Within PBEsol on r2SCAN+rVV10 geometries, a shorted capacitor of polar (Pca21) Hf0.5Zr0.5O2 (111) between Ru(0001) electrodes (6 cation planes thick, ordered alloy, hcp Ru strained to fit the film, abrupt single-domain model, polarization counted from cubic fluorite, with 1 O added for each outermost cation at its top interface, polarized toward the top interface) (remark: not checked against measurements) is found to have an electric field in the film perpendicular to the interfaces (positive in the polarisation direction) of 4.5 MV/cm.
a tetragonal P4mm BaTiO$_3$(001) ferroelectric capacitor with Pt(001) electrodes under short-circuit boundary conditions (17 cation layers, BaO-terminated, -1% biaxial strain, fcc Pt strained to match the film, abrupt interfaces, single domain) was studied in PBEsol on r2SCAN+rVV10 geometries (remark: not checked against measurements), where its electric field in the film perpendicular to the interfaces (positive in the polarisation direction) equals 1.3 MV/cm.
Within RPBE on r2SCAN+rVV10 geometries, a wurtzite-type ZnO(0001) capacitor with Si-terminated NiSi$_2$(111) electrodes at zero bias (8 cation layers thick, fluorite-structure NiSi$_2$ strained to match the film, single domain with abrupt interfaces) (remark: not checked against measurements; carriers spilled into the film in r2SCAN+rVV10, so barriers and fields reflect a pinned band edge, not the interface) is found to have an electric field in the film perpendicular to the interfaces (positive in the polarisation direction) of 3.2 MV/cm.
Within PBEsol on r2SCAN+rVV10 geometries, a shorted FeCAP made of (001)-oriented Pca21 Hf$_{0.5}$Zr$_{0.5}$O$_2$ and Mo(110) electrodes (8 cation planes thick, ordered alloy, bcc Mo strained to fit the film, abrupt single-domain model, polarization counted from cubic fluorite, with Nb in place of all the outermost cations and 1/2 O added for each outermost cation at its top interface, polarized toward the top interface) (remark: not checked against measurements) is found to have an electric field in the film perpendicular to the interfaces (positive in the polarisation direction) of -0.1 MV/cm.